Compound	Case	Theory	Remark	Decadic logarithm of the rate constant for release of the gaseous product from the surface in s⁻¹ at 250 °C
amorphous SiO2 with 4.1 Si-CH3 groups/nm²	reaction Mo(CO)6 → Mo(CO)5* + CO, 1.45 nm² supercell, gas pressure 10 Pa	transition-state theory on optB88-vdW//r2SCAN+rVV10	not checked against measurements; may include the release of crowding strain; one patch of a glass that a learned potential made; the slab may have a lower form	12.2